Computed values

cubic RbReF6 [Fm-3m, no. 225] was studied in DFT (PBEsol), where its compression modulus equals 14 GPa.
monoclinic Mg3Y4Co2 [P2/m, no. 10] (-0.75% axial strain in the [100] direction) was studied in DFT (LDA), where its average DOS within approximately ±0.2 eV of the Fermi level equals 0.885 states/eV per atom.
tetragonal TiNbSn2As2 [P4mm, no. 99] was studied in rev-vdW-DF2 (remark: doubtful: it includes the strain energy of another functional's geometry), where its heat of formation equals -0.2 eV atom⁻¹.
Sc5HfLi4 [P4/mmm] was studied in PET-OMat-S (machine-learned potential), where its volume per atom equals 22 Å^3/atom.